* SnPtTe4 (tin platinum telluride) (P2/m, no. 10), In_Sn center, 1 in 4: PBE+D3(BJ) density of states within about 0.4 eV of the Fermi energy 0.381 states/eV per atom
* Ge2Y2Te5 (P-3m1, no. 164), Y_i⁰ center, 36-atom cell, from the pure elements: PET-OMat-S (machine-learned potential) (remark: doubtful: it includes the strain energy of another functional's geometry) defect formation energy -1.87 eV
* cubic BaZrO3 (Pm-3m), neutral Ba interstitial, 40-atom cell, from the pure elements: DFT-LDA (remark: doubtful: it includes the strain energy of another functional's geometry) defect formation energy 8.45 eV
* LiCr3O8 (lithium chromium oxide) (Pnnm, no. 58), Mg_Li center, 1 in 4: GGA-PBEsol (remark: not the ground state; doubtful: the cells may be in different spin or electronic states, so their differences needn't come from the stated change) net μ_spin per cell 11.02 μ_B, maximum local spin moment 2.028 μ_B